DFT results

1. Al migration along the coincidence-lattice interface of Rh(111) with Si-terminated 3C-SiC(111), 4:3 coincidence cell, rotation angle 30°, SiC strained by 0.7% and 0.7%: r²SCAN (remark: this method missed its lab check; an idealized interface) migration energy of the Al–vacancy pair on Rh sites along [-101] 1.65 eV, migration energy of the Al–vacancy pair on Rh sites along [1-21] 1.65 eV